SiO2 (amorphous, 4.1 surface OH per nm²), surface O atom (bonded to 2 Si, and to Zr of the adsorbate; 1.2 Å below the adsorbate-free surface's top heavy atom; one of 2 alike) beside intact adsorbed Zr(NMe2)4, θ = 0.69 nm⁻²
functional: PBEsol ΔSCF on r2SCAN+rVV10 geometries
remark: its lab check passed, but had no case like this; one small patch, and a learned potential made the glass; the surface is metastable, as it has a lower form; at best metastable, as a reacted form is lower
O 1s core-electron binding energy (CEBE) from the adsorbate-free substrate's vacuum level on a scale anchored to one measured line: 537.51 eV
ΔBE(O 1s) vs. the substrate peak: -0.65 eV